Calculated properties

At the HSE06 level, the (11-20) face of HfZrN [P3m1, trigonal] (8.1 Å thick film) shows a calculated band gap E_g of 0.0 eV.